Computed values

DFT-r2SCAN gives H interstitial in amorphous Ga-Sn-O (Ga:Sn = 1:1) (12 sampled sites that can trap electrons, Fermi level at the conduction band minimum) (remark: a learned potential made the glass; not checked against measurements) a fraction of sites with stable charge state +1 of 100 %.
HSE06 (relaxed in HSE06) gives hydrogen interstitial defect in amorphous In-Mg-Zn oxide of metal composition In:Mg:Zn = 3:1:2 (11 sampled sites that can trap electrons, Fermi level at the conduction band minimum) (remark: a learned potential made the glass; not checked against measurements) a fraction of sites with stable charge state +1 of 100 %.